- m-HfO2, Y_Hf–Ti_Hf, charge 0, spin 1/2, about C1 symmetry, nucleus: Ti with 6 O at 1.84 to 2.15 Å, part of the defect, 2.79 Å from the atom with the most spin: DD-PBE0 on HSE06 geometries (remark: a lower, rearranged state exists) ∫(ρ↑ − ρ↓) dV over the atom's Voronoi cell -0.022 electrons
- zinc-blende SiC, Cu_Si defect, 3C polytype, charge 0, spin 3/2, about Td symmetry, nucleus: Si with 4 C at 1.89 Å, 5.34 Å from the atom with the most spin, mean of 12 alike: r2SCAN on HSE06 geometries ∫(ρ↑ − ρ↓) dV over the atom's Voronoi cell -0.001 electrons